DFT results

CsCuS₂ in Cmcm, orthorhombic by HSE06 => calculated band-gap energy 1.74 eV
Be₂CdPo₃ in Fdd2, orthorhombic, temperature: 300 by Boltzmann equation in PET-MAD, on a structure that the potential relaxed and DFT didn't => mean LTC at 300 K (phonon Boltzmann equation, machine-learned force field) 4.48 W/mK, lattice thermal conductivity along the most conductive direction at 300 K from the Boltzmann transport equation with a machine-learned potential 4.90 W/mK, MLIP-BTE phonon thermal conductivity at 300 K, minimised over all directions 3.99 W/mK, lattice thermal conductivity anisotropy ratio κ_max/κ_min at 300 K (BTE, machine-learned potential) 1.23, isotopically pure mean κL at 300 K (MLIP, BTE) 4.49 W/mK, MLIP-predicted mean relative line width of the phonon modes at 300 K from the Peierls-Boltzmann equation 1.19 %